Simulation summary

formula & space group & case & method & remark & result \\
\hline
tetragonal TiVRu2 & P4/mmm & - & PET-OMAD-S (machine-learned potential) & - & v_t (polycrystal) 3.210 km/s; Debye temperature (elastic) 448.3 K \\
SrMg2As2 & I4/mmm & - & DFT-PBEsol & - & k (193 nm) 2.135 \\
orthorhombic HfZr2Pt3Zn3 & Amm2 & - & DFT-HSE06 & - & density of states N(E) averaged over approximately E_F ± 0.2 eV 0.477 states/eV per atom \\
monoclinic POFCl2 & P21/c & at p = 8 GPa & GW (G0W0 from HSE06) & - & calculated energy band gap 9.24 eV \\
rhombohedral RaNiBr6 & R-3m & - & DFT-r2SCAN & without LO-TO splitting & highest phonon wavenumber at q = 0 (without LO–TO splitting) 261 cm-1 \\
orthorhombic V5Ge & Cmmm & at p = 15 GPa & DFT-r2SCAN & - & volume per atom 12.5 Å^3/atom \\
Zr3V2Zn & P4/mmm & on the lattice of Zr3Ti2Zn & r2SCAN+D3(BJ)-ATM & - & density of states N(E) averaged over approximately E_F ± 0.2 eV 1.540 states/eV per atom \\
cubic Sc4Se3S & Pm-3m & - & DFT-r2SCAN & - & volume per atom 19.7 Å^3/atom \\